First-principles data

Sc$_{4}$SrBaO$_{8}$ (P-31m) by PBEsol -> lowest optical phonon at the zone centre (negative if imaginary) -62.60 cm⁻¹
TaNb$_{2}$TiSi$_{4}$ (Pmm2) by PET-OMAD-S (machine-learned potential) -> lowest optical phonon at the zone centre (negative if imaginary) 82.75 cm⁻¹
SnNi$_{2}$PtSc$_{4}$ (R-3m) by MACE-MPA-0 (machine-learned potential) -> lowest optical phonon at the zone centre (negative if imaginary) -55.39 cm⁻¹
FeNi12Ag3 (P4/mmm) by PBEsol -> lowest optical phonon at the zone centre (negative if imaginary) 74.95 cm⁻¹
Zr4GaB (P4/mcc) by PET-OMAD-S (machine-learned potential) -> lowest optical phonon at the zone centre (negative if imaginary) -131.2 cm⁻¹
Mg$_{4}$Au$_{3}$ (I4/mmm) by PBEsol -> lowest optical phonon at the zone centre (negative if imaginary) 46.93 cm⁻¹
CoAg2Cu2 (I4/mmm) by EAM (force field) -> lowest optical phonon at the zone centre (negative if imaginary) 81.72 cm⁻¹
VGa (Cmcm) by PBEsol -> lowest optical phonon at the zone centre (negative if imaginary) 36.83 cm⁻¹
Ni3Fe4 (I4/mmm) by MEAM (force field) -> lowest optical phonon at the zone centre (negative if imaginary) 118.8 cm⁻¹
PSeO (I4/mmm) by PBEsol -> lowest optical phonon at the zone centre (negative if imaginary) -392.9 cm⁻¹
HgKRbSb (P6$_{3}$mc) by PET-OMAD-S (machine-learned potential) -> lowest optical phonon at the zone centre (negative if imaginary) 20.94 cm⁻¹
SnIrTiLi (F-43m) by HSE06 -> lowest optical phonon at the zone centre (negative if imaginary) 175.6 cm⁻¹